First-principles data

r2SCAN-L run on PtCu3 (Pm-3m), +1.2% biaxial strain in the (001) plane (remark: doubtful) finished: average electron speed at the Fermi level = 5.838 10⁵ m/s
HSE run on D022 Pt₃V (I4/mmm, tetragonal), +2% (100) biaxial strain finished: DOS near EF (about ±0.2 eV) = 0.608 states/eV per atom, spin polarization P close to the Fermi level = 51.87 %, maximum atom-resolved spin moment = 1.957 μ_B, elastic strain energy = 10.88 meV/atom, mean biaxial stress (tension positive) = 5.577 GPa; vs experiment: unstrained Pt3V (phase not stated): ordered moment 1 μB (for V, 1.7 K, atomically ordered)
GGA-PBEsol run on Hf₂Rh₃Y (P4/mmm, tetragonal) (remark: without LO-TO splitting) finished: top zone-centre optical mode = 171 cm-1
LDA run on InN₃ScY (P3m1, trigonal), -1% (0001) biaxial strain finished: elastic strain energy = 3.386 meV/atom, mean biaxial stress (tension positive) = -4.469 GPa